compound; space group; system; theory; remark; result
Sn at the coincidence interface of Ir(111) with Ta-terminated WC-type TaN(0001); -; substituting on the most open Ir site, one solute atom per 1.02 nm², matched at 16:13 surface cells, rotated by 13.9°, TaN strained by 2.7% and 2.7%; DFT-r2SCAN; "not checked against measurements; an idealized interface, with no sites tried inside the TaN"; E_seg vs. substitutional solute in bulk Ir (E_seg < 0: segregation favored) 0.44 eV
gallium dangling bond bonded to three N with Ge substituted for the gallium atom, near the interface of SiO2 on the polar faces of Al0.25Ga0.75N; -; in the Al0.25Ga0.75N layer, 0.5 Å from its metal-polar (0001) boundary with SiO2 (interface 1); DFT-HSE06; "one site in one model; one charge is only metastable; the carrier is trapped on other atoms nearby; this method missed its lab check"; trap energy ET − EV for the -1/-2 transition, with respect to the Al0.25Ga0.75N valence band 4.15 eV
amorphous-phase GeO2; -; reaction Ge-O + HCl → Ge-Cl + H-O of one molecule with one Ge-O bond, one site picked for a low-lying product, d(Ge–O) = 1.74 Å, ∠Ge–O–Ge = 136°, attacked Ge bound to 4 O, leaving O to 2 Ge; PBE0-D3(BJ) on r²SCAN+rVV10 geometries; "barely checked against measurements; a learned potential made the glass; probably about 0.2 eV too low, to judge by coupled cluster on molecules; the attacked bond doesn't fully break"; "transition state energy ETS (referenced to the free gas and pristine glass) 0.31 eV; activation energy Ea from the lowest-energy pre-reaction state at the bond 0.76 eV"
initially pristine α-Al2O3(1-102) with HBr adsorbed at 8.2 nm⁻²; -; in-plane supercell area: 1.22 nm2; RPBE//r²SCAN+rVV10; a rebuilt layer, which a real surface needn't reach; vacuum potential energy step change from the unmodified surface, relative to the deep-slab potential 2.80 eV
otherwise H-covered Ge(001)-2×1; -; "reaction B2H6(g) → BH3* + BH3(g) (dissociative adsorption; one BH3 stays on the Ge atom) at the two atoms of one dimer (bare Ge and bare Sn), 2.56 nm² cell"; RPBE//r²SCAN+rVV10; not checked against measurements; "adsorption energy before reaction, E(adsorbed) − E(separated) 0.23 eV; energy of reaction between isolated reactants and isolated products 1.26 eV; reaction energy ΔE, separated reactants → separated products, at the most favorable site found 1.15 eV"
zinc blende Al0.67Sc0.33N with C on 2.08% of the anion sites and O on 2.08% of the anion sites; -; stress-free, one quasi-random Al32Sc16CN46O cell; DFT-r2SCAN; not checked against measurements; lattice parameter a 4.540 Å
one oxygen atom introduced into the amorphous W36Si14N50 structure; -; single supercell, highest saddle of the minimax percolating path, d(Si) = 1.64, 1.66 Å, d(N) = 2.16 Å, ZPE-uncorrected; DFT-r2SCAN; "not checked against measurements; for H in metallic glasses such barriers are mostly above the measured ones; a learned potential made the glass"; activation barrier for diffusion 4.21 eV
an O vacancy near the interface of SiO2 on the polar faces of GaN; -; 6.1 Å into the amorphous SiO2 from interface 1, the Ga face, (0001), of GaN against SiO2, total charge +1, reaction: Si-H-Si → Si-Si + H on a nearby anion; DFT-HSE06; "one path at one site in one model; more than one step, with one saddle converged; the products have a lower arrangement; not checked against measurements"; activation energy for the reverse reaction, Ea,r 0.74 eV
pristine Al(111); -; band of the symmetric Si-C stretch of CH3 bonded to Si (one mode per cell) at the reacting site after the step SiMe3* → SiMe2* + Me* (earlier: SiMe3(NMe2) dissociates at its bond to NMe2), slab model with a cell area of 1.1 nm²; rev-vdW-DF2; "such values missed their lab check in r2SCAN+rVV10; the product may have lower forms"; ω_harm 596 1/cm
one argon atom introduced into the amorphous Ta36Si14N50 structure; -; in one cell, at the highest saddle of the easiest endless path, with nearby atoms N 2.45, N 2.46, Ta 2.52, N 2.54, N 2.56, Ta 2.58, Ta 2.64, Ta 3.09 Å away; DFT-r2SCAN; "a learned potential made the glass; no mode is imaginary here, as the unstable one also moves the host"; "vibrational frequency ν_min of Ar (lowest of 3 modes, fixed host) 166 1/cm; intermediate of the three vibrational eigenfrequencies of the Ar atom in a static host 287 1/cm; highest of the three local vibrational mode (LVM) frequencies of Ar in the frozen host 316 1/cm"
Si(110), with one H on each top Si atom, then modified (added HF: 0.8 per nm²); -; recoil ejection of H from the surface, kick along the outward normal to the H atom, which has 1 H-Si bond to the surface and lies 1.14 Å below the highest atom, 1.25 nm² cell at 0 K; DFT-r2SCAN; -; "r(H–Si) of the bond to the substrate prior to the kick 1.49 Å; initial Bader charge of the H recoil atom -0.62 e"
outward diffusion of C at the Sc-terminated ScSi(010) surface; -; axes c < a < b, 1.7 C atoms/nm², from its most stable site 2.15 to 4.3 Å deep to that up to 2.15 Å deep; RPBE on rescaled rev-vdW-DF2 geometries; "not checked against measurements; run without spin, though it may be magnetic"; Ea (overall, without ZPE) 1.49 eV
elementary step CH2CHCHCH* + O* → CH2CHCCH* + OH* on Rh(100); -; -; harmonic transition-state theory on optB88-vdW//rev-vdW-DF2; the same calculation in rev-vdW-DF2 missed its lab check on barriers; "log10 k_fwd (s⁻¹ per site, unit coverages) at 200 °C 0.2; log10 k_fwd (s⁻¹ per site, unit coverages) at 300 °C 2.4; log10 k_fwd (s⁻¹ per site, unit coverages) at 400 °C 3.9; log10 of the reverse rate constant in s⁻¹ at 300 °C, per site at unit coverages -0.5"
h-boron nitride; -; Be incorporated on the B sublattice neighboring Be incorporated on the B sublattice, at the measured lattice, charge +1, spin 3/2, about C1 symmetry, nucleus: N with 2 B at 1.42 to 1.44 Å and 1 Be at 1.57 Å, 2.75 Å from the atom with the most spin; DFT-HSE06; -; "¹⁴N principal hyperfine coupling constant (smallest in magnitude) -2.08 MHz; nitrogen-14 hyperfine interaction tensor eigenvalue with the middle absolute value -2.15 MHz; principal ¹⁴N hyperfine coupling constant of largest magnitude 14.9 MHz; part of the ¹⁴N hyperfine constant a_iso due to core-electron spin polarization -5.70 MHz"
reaction SiCl4* → SiCl3* + Cl* on Ni/Si-terminated NiSi(111) with 1.9 dmap (1-dimethylamino-2-propoxide) per nm² preadsorbed; -; 1.54 nm² cell, dmap: 1-dimethylamino-2-propoxide; RPBE//rev-vdW-DF2; "the layer has a lower arrangement that the search missed; DFT didn't follow the whole path; the reactant is unbound in this method, so this means little"; forward activation barrier from the adsorbed reactant 1.40 eV
a 6-layer stack of WSe2 in AbA BcB CaC AbA CaC AbA stacking; -; sites lettered from the bottom, anions in capitals; rev-vdW-DF2; "not checked against measurements; sensitive to the choice of valence shells"; "distance between neighboring atomic planes at the interface of layers 1 and 2 from the bottom 3.182 Å; distance between neighboring atomic planes at the interface of layers 2 and 3 from the bottom 3.183 Å; distance between neighboring atomic planes at the interface of layers 3 and 4 from the bottom 3.184 Å; distance between neighboring atomic planes at the interface of layers 4 and 5 from the bottom 3.183 Å; distance between neighboring atomic planes at the interface of layers 5 and 6 from the bottom 3.183 Å"
gaseous Pt(CO)3(NMe3)⁺; -; doublet, cation of: tricarbonyl(trimethylamine)platinum; ωB97X-D3(BJ); -; "minimum center–ligand bond length r(Pt–C) 1.966 Å; maximum Pt–C distance (central atom to ligand) 2.004 Å; Pt–N distance 2.234 Å; narrowest C–Pt–C angle 94 deg; maximum bond angle θ(C-Pt-C) 150 deg; min ∠C-Pt-N 92 deg"
reaction HfH(cyclo[CCHCHCHCH])CpCl* → HfH(cyclo[CCHCHCHCH])(Cp)* + Cl* on Hf/N-terminated HfN(100); -; -; optB88-vdW//rev-vdW-DF2; this method puts whole depositions too far uphill; ΔE_rxn (species adsorbed separately) 0.11 eV
wurtzite gallium mononitride; -; Ga self-interstitial neighboring P incorporated on the N sublattice, spin magnetic moments of 0 and 1 μB in charge states +3 and +2, respectively, metastable in charge state +3; DFT-r2SCAN; "one charge is never the lowest (negative U); this method missed its lab check"; "(3+/2+) CTL above the VBM 1.26 eV; (3+/2+) CTL below the CBM 1.10 eV"
α-cristobalite SiO2(101) slab with single (Q3) silanols at a coverage of 4.9 nm⁻²; -; "Ge atom (in GeH3O3; bonded to 2 H and O, and to O of the surface) of the adsorbed product of the step O-GeH3* + O3 → O-GeH2(OOOH)* (earlier: Ge2H6 binds at O-H and loses GeH3 as GeH4; GeH3 = germyl), 0.61 nm⁻² coverage"; HSE06 ΔSCF on r²SCAN+rVV10 geometries; "not checked against measurements; a 3p hole stands in for the 3d one; the product may have lower forms"; Ge 3d5/2 binding energy shift relative to Ge bonded to 3 H and Ge in gas-phase Ge2H6 1.36 eV
C-on-O substitutional defect near the amorphous Al2O3/amorphous InGa3Zn2O8 heterointerface; -; 1.8 Å deep in a-InGa3Zn2O8, measured from interface 1; DFT-HSE06; "one site in one model; one charge is only metastable; the glass itself may hold the carrier; includes a wider rearrangement of the stack; an unsure charge correction; its depth differs with its charge; this method missed its lab check"; +6/+2 CTL referenced to the VBM of amorphous InGa3Zn2O8 3.46 eV
single F atom adsorbed on clean InAs(110); -; -; rev-vdW-DF2; not checked against measurements; Ead, free-atom reference (negative for exothermic adsorption) -3.618 eV
amorphous Ga2O3; -; Ga atom (bonded to 5 O at 1.84 to 2.23 Å), defect-free, quenched sample 8; r²SCAN with semicore states; "such values missed their lab check; a learned potential made the glass"; ⁷¹Ga QCC (C_Q) 16.9 MHz
aqueous-phase oxidation of the Si-Si bond of Si(OH)3-Si(SiH3)(GeH3)2 (SiGe cluster model) by PAA; -; explicit solvation by 3 extra waters, 1 molar etchant, oxidation in more than one elementary step; PBE0-D3(BJ)/SMD//B3LYP-D4; "this method missed its lab check; the change with temperature is unreliable"; log₁₀(k_TST/s⁻¹) per bond (80 °C, [etchant] = 1 M) 0.0
amorphous SiO2 on monolayer MoS2; -; "added F atom (bonded to 3 Mo at 2.17 to 2.21 Å; 1.9 Å into the monolayer MoS2 from the interface) at an S vacancy with added 2 F (charge +2; 1.2 Å into the monolayer MoS2 from the interface) in a stack"; HSE06 on HSE06+D3(BJ) geometries; one small model of the interface; fluorine partial atomic charge (IAO scheme, ground state) -0.48 e
hydroxylated h-La2O3(0001) with 10.0 OH nm⁻²; -; "Cl atom (bonded to 2 La of the surface; accepting 3 H bonds from O) of reacted SiMe3Cl (split into C3H9Si (on O) and Cl (on La)), 0.83 nm⁻² coverage"; r²SCAN ΔSCF on r²SCAN+rVV10 geometries; "not checked against measurements; one of several forms of this termination; the surface is metastable, as it has a lower form; other products may be lower; a little less sure, as it converged slowly"; "Cl 2p3/2 binding energy minus that of Cl bonded to Si in gaseous SiMe3Cl -3.89 eV; final-state (screening) part of the Cl 2p3/2 shift (relative to Cl bonded to Si in gaseous SiMe3Cl) -1.52 eV"
a-In–Ga–Zn–O with cation ratio In:Ga:Zn = 1:1:2; -; "O atom (bonded to 1 Ga and 3 Zn; 2.60 Å from the defect) at an O vacancy holding one H (charge -1; as H on metal; the missing O was bonded to 2 Ga and 1 Zn; nearest metals Ga at 1.5 Å, Ga at 1.7 Å, Zn at 2.1 Å, Zn at 3.2 Å and Zn at 3.4 Å)"; DFT-r2SCAN; "not checked against measurements; a learned potential made the glass; metals trap two of the electrons, and in HSE06 such forms are almost never as stable as charge +1; without the cell's charged background, about 0.2 eV higher per unit of positive charge; with the core hole its sign may differ"; "O 1s XPS binding energy shift (initial-state approximation) referenced to the mean of all O sites in the defect-free film 0.36 eV; initial-state ΔBE(O 1s) vs. the same atom without the defect -0.33 eV"
wurtzite aluminium nitride; #186; Y incorporated on the Al sublattice, charge-neutral; r²SCAN + T-matrix; not checked against measurements; lowest phonon scattering resonance frequency (sharp or broad) from phase-shift analysis 3.8 THz
carbon; #227; Na on a lattice site, spin magnetic moments of 2 and 3 μB in charge states +1 and 0, respectively, metastable in charge state +1; DD-r²SCAN; may be a broken-symmetry spin state; "(1+/0) CTL above the VBM 1.71 eV; (1+/0) CTL below the CBM 3.88 eV"
clean (110)-oriented AlAs surface; -; reaction Mg (adatom) + Al (top layer) → Mg (top layer) + Al (adatom) (an adatom's exchange into the top layer), 1.36 nm² simulation cell; HSE06-D3(BJ)//r²SCAN+rVV10; not checked against measurements; backward reaction barrier 1.46 eV
cubic strontium titanium trioxide; #221; C incorporated on the O sublattice, Δμi = 0 for all elements, relative to the elemental phases; rev-vdW-DF2 with HSE06 band edges; "an unsure finite-size correction; not checked against measurements"; "formation energy for EF in the middle of the band gap 2.73 eV; energetically most favorable charge state, Fermi level halfway between VBM and CBM 6 e"
amorphous ternary oxide containing gallium and zinc in a mole ratio of 1 to 2; -; O atom (bonded to 1 Ga and 2 Zn at 1.86 to 2.00 Å), no defects, quench #6; LAK on r²SCAN geometries; "such values missed their lab check; a learned potential made the glass"; electric quadrupole coupling constant C_Q of the O-17 nucleus 4.64 MHz